1. tetragonal NbTi$_{2}$La$_{2}$RbO$_{10}$ (#99): an optimally tuned hybrid (PBE-based) tuned percentage of short-range HF exchange 26.3 %, second central moment of the Wannier function used in the tuning procedure 1.20 Å²
2. BaLa2PtO5 (P4/mbm): r²SCAN maximum over directions of the r2SCAN lattice thermal conductivity (LTC) at 300 K 2.76 W/m-K
3. PtGeTe (P213), (201) surface: r²SCAN surface formation energy 1.0 J/m^2
4. orthorhombic SnSr$_{3}$Li (#63): r2SCAN+rVV10, for the best-conducting or the mean polarisation (remark: above a zero of ε1 at 1.00 eV that is too damped to count) lowest plasmon energy for the most conductive or the average polarisation 9.28 eV
5. tetragonal Sc$_{2}$Y$_{2}$O (#123): anisotropic Eliashberg theory in r2SCAN anisotropic Eliashberg T$_{c}$ (r2SCAN, with any spin-orbit correction) 2.0 K
6. cubic CdNa$_{7}$ (#225): linear response in r2SCAN r2SCAN electron-phonon coupling constant λ including any spin-orbit correction 0.47
7. monoclinic Cd$_{3}$Se$_{2}$S (#9): r²SCAN shear modulus μ 16 GPa, Young's modulus E 43 GPa
8. monoclinic Bi$_{2}$Si$_{2}$O$_{7}$ (#12): r2SCANh formation energy from the elements -2.2 eV per atom
9. orthorhombic Fe$_{10}$OF$_{19}$ (#38): r2SCAN+U maximum local moment m$_{max}$ 3.95 μ_B, net magnetization 0.03 T, magnetic energy difference ΔE = E$_{other}$ − E$_{FM}$ (lowest-energy other order) -37 meV per magnetic atom
10. CaPo (Fm-3m): HSE calculated band gap 2.1 eV
11. Zn4O(AsO4)2 (P21/c), start: r²SCAN: G0W0@r2SCAN minimum direct G0W0 band gap (r2SCAN starting point) 4.65 eV, G₀W₀/r²SCAN gap difference E$_{g}$(direct) − E$_{g}$(fundamental) 0.00 eV
12. triclinic LiMnPO$_{5}$H (#2), temperature: 300, mass of: Li, mass: 1.0: Boltzmann equation in r2SCAN, with Li's mass set to 1 r²SCAN BTE mode-averaged phonon linewidth normalized by frequency at 300 K with mass substitution on one element 2.00 %, relative coherence contribution to the lattice thermal conductivity at 300 K (BTE, r2SCAN, one element's mass changed) 5.08 %, four-phonon contribution to the total scattering rate of heat-carrying phonons at 300 K with one element's mass modified (BTE, r2SCAN) 9.4 %, κ-weighted median phonon MFP at 300 K with mass substitution on one element (Boltzmann transport, r2SCAN meta-GGA) 31.9 nm
13. monoclinic CrGaO$_{3}$ (#15), element: Ga: harmonic phonons (r2SCAN+U, with PBEsol+U's Born charges) r2SCAN+U frequency of the lowest zone-center optical mode (imaginary reported as negative) 115 cm-1, highest Γ-point phonon frequency without LO-TO splitting (r2SCAN+U) 758 cm-1, lowest phonon frequency at cell-doubling wave vectors (r2SCAN+U, negative if imaginary) 82 cm-1, largest imaginary phonon frequency (r2SCAN+U, reported as negative, 0 if none) 0 cm-1, phonon ω$_{max}$ (r2SCAN+U) 788 cm-1, mean phonon wavenumber at the r²SCAN+U level 414 cm-1
14. cubic GaCsO$_{2}$ (#227), (111) surface plane: r²SCAN (remark: perhaps lowered by a distortion) surface formation energy 0.8 J/m^2
15. tetragonal AlHg$_{2}$AgS$_{4}$ (#121): DD-RSH-CAM with spin-orbit coupling calculated band gap 2.0 eV
16. orthorhombic Ti$_{3}$Ca$_{4}$O$_{10}$ (#61): r2SCAN+rVV10 shear modulus μ 90 GPa, Young's modulus E 229 GPa
17. tetragonal La$_{2}$O$_{2}$Te (#139), (103) surface plane: r²SCAN surface formation energy 0.7 J/m^2
18. triclinic IrBaO$_{4}$ (#2): r²SCAN volume per atom 16 Å³ per atom
19. tetragonal V$_{3}$B$_{2}$ (#127): r²SCAN formation energy from the elements -0.8 eV per atom; vs experimental value: formation enthalpy = -72.6 kcal/mol (298 K)
20. rhombohedral La$_{3}$O$_{3}$Se (#148): r2SCAN+rVV10 mass density 5.94 g/cm^3, energy above the lowest-energy combination of other phases 36 meV/atom, atomisation energy per atom 6.73 eV per atom
21. tetragonal Ti$_{4}$Sr$_{3}$RaO$_{12}$ (#107): r2SCANh calculated band gap in the presence of spin-orbit coupling 3.12 eV, mass density 5.90 g/cm^3, energy above the lowest-energy combination of other phases 15 meV/atom
22. trigonal Zn$_{3}$La$_{3}$Ge$_{2}$SbO$_{14}$ (#143): r²SCAN formation energy from the elements -2.4 eV per atom
23. cubic Ga$_{5}$Gd$_{3}$O$_{12}$ (#230): HSE calculated min. direct gap 5.17 eV; vs experimental value: band gap = 5.7 eV (garnet, 298 K)
24. trigonal Li$_{2}$TeCl$_{6}$ (#162): G0W0@r2SCAN onset energy of fast electron-initiated impact ionization (G0W0) 5.54 eV, one-shot GW band gap adopted for the impact-ionization rate calculation 4.51 eV, onset energy of fast impact ionization for holes (G0W0) 10.6 eV, G_0W_0 lifetime τ$_{e}$ at E − E$_{CBM}$ = 15 eV 0.96 fs